[r2SCAN molecular dynamics] amorphous SiO2 with 1.4 free OH per nm², one impact of a neutral 25 eV Kr atom, incident along the normal, on a line that passes 0.34 Å from O 0.6 Å below the top and 1.46 Å from Si 1.2 Å below the top, slab at 0 K, depths below the host's highest atom, negative above it (remark: one trajectory, not a mean; a learned potential made the glass): distance from the projectile to its nearest atom (at 1.3 fs) = 3.46 Å, distance from the projectile to its nearest atom (at 10.3 fs) = 2.79 Å, distance from the projectile to its nearest atom (at 19.3 fs) = 2.17 Å, distance from the projectile to its nearest atom (at 28.3 fs) = 1.90 Å, distance from the projectile to its nearest atom (at 29.8 fs) = 1.92 Å, distance from the projectile to its nearest atom (at 43.2 fs) = 2.10 Å